| Formula | Space group | Functional | Result |
|---|---|---|---|
| SrMgC4 | R32 | r²SCAN | total magnetic moment per atom 0.0 μB per atom |
| ordered Ta1.5Nb0.5Os2Ga | R-3m | r²SCAN | theoretical density 16.47 g cm⁻³; atomisation energy per atom 7.20 eV/atom; Fermi-level density of states 0.36 per eV per atom |
| RbOH | Cmc21 | r2SCAN+D3 | mean atomic volume 15 Å³/atom |
| MnNiGa | P-62m | r²SCAN | mean atomic volume 13 Å³/atom |
| Zr2CS | R3m | PET-MAD, harmonic (on a structure that the potential relaxed and DFT didn't) | lowest Γ-point optical phonon frequency from a machine-learned potential (negative if imaginary) 171 1/cm; highest Γ-point phonon frequency without LO-TO splitting (machine-learning potential) 528 1/cm; lowest cell-doubling zone-boundary phonon frequency (MLIP, imaginary modes shown as negative) 91 1/cm; frequency of the most unstable phonon mode with a machine-learned interatomic potential (negative, or 0 if all modes are stable) 0 1/cm; MLIP maximum phonon frequency 544 1/cm; mean phonon frequency ⟨ω⟩ (MLIP) 287 1/cm |
| RbMoF3 | I4/mmm | PBE | maximum magnetic moment on an individual atom 2.83 Bohr magnetons; volume magnetization μ0M 0.48 T; magnitude of the spin polarisation of the Fermi-level density of states 76 %; energy of the lowest non-ferromagnetic order relative to the ferromagnetic state 21 meV per magnetic atom |
| Eu3BeON2 | P4/mmm | r²SCAN | modulus of elasticity in shear 54 GPa; Young's modulus of elasticity 135 GPa |
| LiLu2TaO6 | R3 | r2SCANh | calculated minimum direct energy gap 6.06 eV; theoretical density 8.43 g cm⁻³ |